{"formula": "Al", "sg": "Fm-3m", "case": "(111) cleavage through a layer of substitutional In on Al sites, In areal density 3.63 nm⁻², i.e. 1 per 4 in-plane primitive cells, uncharged cell, interlayer spacing 2.30 Å at the cut", "xc": "r²SCAN+rVV10 on r²SCAN geometries", "remark": "the same calculation in r2SCAN missed its lab check", "change in relaxed cleavage energy per indium atom (energy of segregation from the crystal to the cleaved surface, negative means embrittlement) [eV]": -0.89, "relative change in relaxed W_sep vs. the pure crystal [%]": -23.5}